At the PBEsol ΔSCF on HSE06 geometries level, an O atom (bonded to 2 Si at 1.62 to 1.64 Å with an angle of 132°; 3.1 Å from the defect's centre; 2.9 Å into the amorphous SiO2 from the interface) at an O vacancy (charge 0; 0.2 Å into the Si0.75Ge0.25 from the interface) in a stack of SiO2 on Si0.75Ge0.25(001) pseudomorphic to Si (remark: atoms' shifts narrowly missed their lab check; one small model of the interface; the alloy is an ordered stand-in) shows a core-level O 1s binding-energy shift (relative to the mean line inside the amorphous SiO2 without the defect) of -0.16 eV, an initial-state part of the O 1s shift (relative to the mean line inside the amorphous SiO2 without the defect) of 0.07 eV and a final-state (screening) part of the O 1s shift (relative to the mean line inside the amorphous SiO2 without the defect) of -0.23 eV. According to LAK ΔSCF on r2SCAN geometries, an O atom (neighbours Ga at 1.85 Å (which has 4 O), Ga at 1.93 Å (4 O), Zn at 1.97 Å (4 O); 3.58 Å from the defect) at an O vacancy holding one H (charge -1; as H on metal; the missing O was bonded to 2 In and 1 Ga; nearest metals Ga at 1.8 Å, In at 1.8 Å, In at 2.0 Å, Ga at 3.2 Å and Ga at 3.2 Å) in amorphous multicomponent oxide with In, Ga and Zn cations in a mole ratio of 1:3:2 (remark: not checked against measurements; a learned potential made the glass; it may ionize in a larger cell; metals trap two of the electrons, and in HSE06 such forms are almost never as stable as charge +1; without the cell's charged background, about 0.2 eV higher per unit of positive charge) has a core-level O 1s binding-energy shift (relative to its element's mean in the defect-free film) of 0.05 eV. At the r2SCAN ΔSCF level, Mg on Zn's site next to interstitial F in InGaZnO4 (space group P2/m) (Ga and Zn ordered in rows, charge -1, atom: O with 2 Ga at 1.81 to 2.02 Å, 1 Mg at 2.06 Å, 1 Zn at 2.09 Å and 1 F at 2.37 Å, 2.1 Å from the defect) (remark: such values missed their lab check) shows a core-level O 1s binding-energy shift (relative to the same site in the perfect crystal) of -0.80 eV, a core-level O 1s binding-energy shift (relative to the mean over O's sites in the perfect crystal) of -0.72 eV, an initial-state part of the O 1s shift (relative to the same site in the perfect crystal) of -1.02 eV and a final-state (screening) part of the O 1s shift (relative to the same site in the perfect crystal) of 0.22 eV. According to PBEsol ΔSCF on HSE06 geometries, an O atom (bonded to 1 H at 0.99 Å, 1 Zn at 1.94 Å and 2 In at 2.15 to 2.35 Å; bonded to the added H; 4.8 Å into the amorphous InGaZnO4 from the interface) at Mg on Ga's site with added H (charge 0; 4.3 Å into the amorphous InGaZnO4 from the interface) in a stack of amorphous SiO2 on an amorphous InGaZnO4 substrate (structural model 2) (remark: atoms' shifts narrowly missed their lab check; one small model of the interface) has a core-level O 1s binding-energy shift (relative to the same atom without the defect) of 1.94 eV, an initial-state part of the O 1s shift (relative to the same atom without the defect) of 1.42 eV and a final-state (screening) part of the O 1s shift (relative to the same atom without the defect) of 0.52 eV. According to HSE06 ΔSCF on r2SCAN geometries, an O atom (of a hydroxyl; neighbours Zn at 2.03 Å (which has 4 O), Zn at 2.12 Å (4 O), Zn at 2.13 Å (4 O); H at 0.972 Å; 0.97 Å from the defect) at interstitial H (charge +1; as a hydroxyl; nearest metals Zn at 2.5 Å, Zn at 2.5 Å, Zn at 2.5 Å, Zn at 2.9 Å and Ga at 2.9 Å) in amorphous GaZnO_x (Ga/Zn = 1/2) (remark: a learned potential made the glass; without the cell's charged background, about 0.2 eV higher per unit of positive charge) has a core-level O 1s binding-energy shift (relative to its element's mean in the defect-free film) of 1.70 eV. According to HSE06 ΔSCF on r2SCAN geometries, an O atom (neighbours Zn at 2.08 Å (which has 4 O), In at 2.14 Å (5 O), In at 2.15 Å (5 O), In at 2.28 Å (6 O); 2.69 Å from the defect) at an O vacancy (charge 0; the missing O was bonded to 2 In and 2 Zn; nearest metals In at 1.4 Å, Zn at 1.8 Å, Zn at 2.6 Å, In at 2.6 Å and Zn at 3.1 Å) in amorphous multicomponent oxide with In, Ga and Zn cations in a mole ratio of 5:1:3 (remark: not checked against measurements; a learned potential made the glass) has a core-level O 1s binding-energy shift (relative to its element's mean in the defect-free film) of -0.28 eV. At the r2SCAN ΔSCF on HSE06 geometries level, an O atom (bonded to 2 Si at 1.60 Å with an angle of 162°; 3.2 Å from the defect's centre; 2.2 Å into the amorphous SiO2 from the interface) at a Si dangling bond (backed by three Si) with added F (charge 0; 0.1 Å into the Si from the interface) in a stack of model 3 of the SiO2/Si(001) interface (remark: atoms' shifts narrowly missed their lab check; one small model of the interface) shows a core-level O 1s binding-energy shift (relative to the same atom without the defect) of -0.09 eV. At the PBEsol ΔSCF on r2SCAN geometries level, an O atom (bonded to 1 B at 1.49 Å, 3 Hf at 2.17 to 2.27 Å and 1 Zr at 2.65 Å; bonded to the added B; 2.6 Å into the orthorhombic Hf0.5Zr0.5O2 from the electrode's outer plane that the polarization points towards) at interstitial B (1.6 Å into the orthorhombic Hf0.5Zr0.5O2 from the electrode's outer plane that the polarization points towards) in a stack of o-Hf0.5Zr0.5O2 layer with TiN(111) contacts on both sides and a surplus of 5.6 O atoms per nm² (remark: atoms' shifts narrowly missed their lab check; one small model of the interface; the oxide has a head-to-head domain wall; includes a wider rearrangement of the stack; atoms move off their sites; a final state screened by an electron from the metal, up to 1 eV under the poorly screened one; the shift's zero is unsure by a few tenths of an eV) shows a core-level O 1s binding-energy shift (relative to the mean line 3 to 5.5 Å from the metal in the orthorhombic Hf0.5Zr0.5O2 without the defect) of 0.43 eV, an initial-state part of the O 1s shift (relative to the mean line 3 to 5.5 Å from the metal in the orthorhombic Hf0.5Zr0.5O2 without the defect) of 0.64 eV and a final-state (screening) part of the O 1s shift (relative to the mean line 3 to 5.5 Å from the metal in the orthorhombic Hf0.5Zr0.5O2 without the defect) of -0.21 eV. At the r2SCAN ΔSCF level, the complex formed by interstitial oxygen and interstitial oxygen (O_i–O_i) in diamond cubic Si (space group #227) (charge 0, atom: O with 2 Si at 1.62 to 1.65 Å, part of the defect) (remark: such values missed their lab check; one k-point can split like atoms by about 0.3 eV) shows a core-level O 1s binding-energy shift (relative to interstitial O at charge 0) of 0.02 eV, an initial-state part of the O 1s shift (relative to interstitial O at charge 0) of 0.05 eV and a final-state (screening) part of the O 1s shift (relative to interstitial O at charge 0) of -0.03 eV. At the LAK ΔSCF on r2SCAN geometries level, an O atom (neighbours In at 2.11 Å (which has 4 O), In at 2.16 Å (6 O), In at 2.17 Å (5 O), In at 2.33 Å (6 O); 2.71 Å from the defect) at interstitial H (charge -1; as H on metal; nearest metals In at 1.8 Å, In at 2.1 Å, In at 2.7 Å, Zn at 3.1 Å and Zn at 3.4 Å) in amorphous InZnO_x (In/Zn = 2/1) (remark: not checked against measurements; a learned potential made the glass; usually not the lowest form at this charge; without the cell's charged background, about 0.2 eV higher per unit of positive charge) shows a core-level O 1s binding-energy shift (relative to its element's mean in the defect-free film) of 0.11 eV. At the r2SCAN ΔSCF on r2SCAN+rVV10 geometries level, an O atom (bonded to O, and to Al of the surface; one of 2 alike) of intact adsorbed O3 on clean Al(111) (coverage 0.91 per nm²) (remark: not checked against measurements; at best metastable, as a reacted form is lower) shows a core-level O 1s binding-energy shift (relative to O bonded to O in gaseous O3, after adding the adsorbate-free surface's work function) of -6.89 eV, an initial-state part of the O 1s shift (relative to O bonded to O in gaseous O3, after adding the adsorbate-free surface's work function) of -2.23 eV and a final-state (screening) part of the O 1s shift (relative to O bonded to O in gaseous O3, after adding the adsorbate-free surface's work function) of -4.66 eV. At the r2SCAN ΔSCF level, an O atom (neighbours In at 2.12 Å (which has 5 O), In at 2.18 Å (6 O), In at 2.26 Å (6 O); 2.78 Å from the defect) at interstitial H (charge -1; as H on metal; nearest metals In at 1.9 Å, In at 2.3 Å, In at 2.9 Å, Ga at 3.1 Å and Ga at 3.4 Å) in amorphous multicomponent oxide with In, Ga and Zn cations in a mole ratio of 10:1:1 (remark: not checked against measurements; a learned potential made the glass; usually not the lowest form at this charge; without the cell's charged background, about 0.2 eV higher per unit of positive charge) shows a core-level O 1s binding-energy shift (relative to its element's mean in the defect-free film) of -0.43 eV. At the HSE06 ΔSCF on r2SCAN geometries level, an O atom (neighbours Ga at 1.83 Å (which has 4 O), Ga at 1.86 Å (5 O), Zn at 2.11 Å (5 O); 3.39 Å from the defect) at an O vacancy (charge 0; the missing O was bonded to 2 In and 2 Zn; nearest metals In at 2.0 Å, In at 2.2 Å, Zn at 2.6 Å, Zn at 3.1 Å and In at 3.7 Å) in amorphous multicomponent oxide with In, Ga and Zn cations in a mole ratio of 2:1:2 (remark: not checked against measurements; a learned potential made the glass; it may ionize in a larger cell) shows a core-level O 1s binding-energy shift (relative to its element's mean in the defect-free film) of -0.16 eV. At the r2SCAN ΔSCF level, an arsenic-on-silicon substitution (As_Si) in low quartz (SiO2) (charge -1, atom: O with 1 Si at 1.61 Å and 1 As at 1.83 Å, 1.8 Å from the defect) (remark: such values missed their lab check) shows a core-level O 1s binding-energy shift (relative to the perfect crystal) of -2.13 eV, an initial-state part of the O 1s shift (relative to the perfect crystal) of -1.45 eV and a final-state (screening) part of the O 1s shift (relative to the perfect crystal) of -0.68 eV. At the PBEsol ΔSCF on HSE06 geometries level, an O atom (bonded to 3 Hf at 2.05 to 2.29 Å; 2.8 Å from the defect's centre; 1.7 Å into the amorphous HfO2 from the interface) at Ti on Hf's site (charge -3; spin moment 1 μB; at the interface) in a stack of amorphous HfO2 on amorphous SiO2 (remark: atoms' shifts narrowly missed their lab check; one small model of the interface; the mean of any spin-split line; includes a wider rearrangement of the stack; atoms move off their sites) shows a core-level O 1s binding-energy shift (relative to the mean line inside the amorphous HfO2 without the defect) of -0.96 eV. According to LAK ΔSCF on r2SCAN geometries, an O atom (bonded to 2 Hf at 1.91 to 2.03 Å with an angle of 126°; 4.3 Å into the amorphous HfO2 from the electrode's outer plane) in a stack of TiN(001)–amorphous HfO2–TiN(001) junction (remark: atoms' shifts narrowly missed their lab check; one small model of the interface; the stack has a lower, rebuilt form; the shift's zero is unsure by a few tenths of an eV) has a core-level O 1s binding-energy shift (relative to the mean line 3 to 5.5 Å from the metal in the amorphous HfO2) of -0.61 eV.